Q: What does TM give for a sheet of In6Ga2TeSe7 (Cm) (1 layer) (remark: doubtful)?
A: The CBM depth below vacuum is 4.07 eV.

Task: estimate the HISS result for the (001) Zr<sub>6</sub>NbRh<sub>5</sub> surface (Immm) (13.7 Å film).
Answer: D(E) averaged from about 0.2 eV below to about 0.2 eV above E<sub>F</sub> 0.479 states/eV per atom

Task: estimate the HSE12 result for SnGe<sub>2</sub>C<sub>4</sub>Si (I-4).
Answer: threshold energy for strong absorption (10 per micrometer) 4.594 eV, optical reflectivity at a wavelength of 589 nm 21.87 %, refractive index at 589 nm 2.757, extinction coefficient k at 589 nm 0.000, refractive index at 193 nm 4.186 and extinction coefficient k at 193 nm 1.761

Q: What does HSE06 give for Zr<sub>3</sub>TaN (Pm-3m)?
A: The V/N is 18.0 Å³ per atom.

Task: estimate the PET-OMat-S (machine-learned potential) result for the (100) surface of MoRu (C2) (3.5 Å film).
Answer: surface energy γ 2.61 J/m2

Task: estimate the HSE06 result for a neutral phosphorus antisite on the molybdenum site (site 3 of 4) in TaWMo<sub>4</sub>P<sub>6</sub> (P1) (36-atom cell).
Answer: D(E) averaged from about 0.4 eV below to about 0.4 eV above E<sub>F</sub> 0.349 states/eV per atom

Q: What does r2SCAN give for the (010) MgHg<sub>2</sub>Te<sub>3</sub> surface (Imm2) (13.8 Å film)?
A: The surface energy γ is 0.15 J/m2.

Q: What does PBEsol give for the (11-20) Sc<sub>4</sub>Ag<sub>2</sub>CuAl surface (R-3m) (11.8 Å film)?
A: The surface energy γ is 1.35 J/m2.

Task: estimate the HSEsol result for the (100) Pd<sub>3</sub>Ag<sub>4</sub> surface (Immm) (7.0 Å film).
Answer: D(E) averaged from about 0.2 eV below to about 0.2 eV above E<sub>F</sub> 0.281 states/eV per atom

Task: estimate the HSE06 result for the (100) Fe<sub>4</sub>Ni<sub>5</sub> surface (I4/mmm) (15.0 Å film).
Answer: D(E) averaged from about 0.2 eV below to about 0.2 eV above E<sub>F</sub> 0.212 states/eV per atom and highest spin moment of any atom 3.348 Bohr magnetons

Q: What does N12 give for manganese substituting for iron in LiFeAl<sub>2</sub>O<sub>6</sub> (C2/m) (1 in 5) (remark: not the ground state)?
A: The net spin magnetisation per cell is 14 Bohr magnetons and the highest spin moment of any atom is 2.272 Bohr magnetons.

Task: estimate the HSE06 result for a (110)-cut slab of Ta<sub>2</sub>AuAl (about 8 Å thick, with Sn for the outermost Al).
Answer: D(E) averaged from about 0.2 eV below to about 0.2 eV above E<sub>F</sub> 0.415 states/eV per atom

Task: estimate the PBEsol result for the (001) SrSeO<sub>4</sub> surface (Cmcm) (11.3 Å film).
Answer: surface energy γ 0.30 J/m2

Task: estimate the r2SCAN result for a neutral gallium antisite on the arsenic site (site 1 of 3) in Ga<sub>5</sub>Al<sub>3</sub>P<sub>5</sub>As<sub>3</sub> (Pm) (32-atom cell) (remark: doubtful: the moment doesn't fit the electron count, so bands are partly filled on this k-mesh).
Answer: net spin magnetisation per cell 0.511 Bohr magnetons and highest spin moment of any atom 0.068 Bohr magnetons

Task: estimate the PBEsol+DMFT result for P substituting for N in V4In2CN (P-3m1) (1 in 4).
Answer: maximum dynamically screened moment of a d shell in the paramagnetic state 0.347 Bohr magnetons and largest equal-time local magnetic moment of any d shell 1.883 Bohr magnetons

Task: estimate the rVV10 result for gallium substituting for tin in ZrSnS<sub>2</sub>Se<sub>2</sub> (P-1) (1 in 4).
Answer: ΔE<sub>sub</sub> 0.32 eV

Task: estimate the SOGGA11 result for a neutral titanium antisite on the aluminum site (site 1 of 3) in TiRu<sub>6</sub>Al<sub>5</sub> (I4/mmm) (24-atom cell).
Answer: D(E) averaged from about 0.4 eV below to about 0.4 eV above E<sub>F</sub> 0.665 states/eV per atom

Task: estimate the SCAN result for Br substituting for I (next to 2 Mg and 1 Sr) in a sheet of SrMg2I6 (1 in 18) (remark: doubtful: it includes the strain energy of another functional's geometry).
Answer: ΔE<sub>sub</sub> -0.60 eV

Task: estimate the HSE06 result for a neutral copper vacancy (8-fold site) in LaCu<sub>6</sub>Si<sub>2</sub> (P4/mmm) (36-atom cell, from the pure elements) (remark: doubtful: it includes the strain energy of another functional's geometry).
Answer: E<sub>form</sub> 0.69 eV

Task: estimate the PBEsol result for indium substituting for germanium in Sr<sub>2</sub>GeO<sub>4</sub> (Fddd) (1 in 4).
Answer: calculated widest gap in the density of states around E<sub>F</sub> 3.124 eV and calculated gap between the highest occupied and lowest unoccupied levels 0.000 eV

Task: estimate the vdW-DF2 result for tellurium substituting for chlorine in trigonal Na<sub>3</sub>InCl<sub>6</sub> (1 in 24).
Answer: calculated widest gap in the density of states around E<sub>F</sub> 1.681 eV and calculated gap between the highest occupied and lowest unoccupied levels 0.240 eV

Q: What does PBEsol give for zirconium substituting for strontium in SrCr<sub>2</sub>P<sub>2</sub> (I4/mmm) (1 in 5)?
A: The cell parameter a is 3.713 Å, the lattice constant c is 11.73 Å, the mean distance between the dopant and its 8 nearest neighbours is 3.006 Å and the per-atom volume change ΔV/V<sub>0</sub> is -5.213 %.

Task: estimate the PBEsol result for the (001) PrNiGe<sub>2</sub> surface (Cmcm) (4.2 Å film).
Answer: vacuum work function 3.99 eV

Task: estimate the PBEsol result for niobium substituting for tantalum in Ta<sub>2</sub>Pd<sub>9</sub>Te (P4/mmm) (1 in 4).
Answer: ΔE<sub>sub</sub> 0.25 eV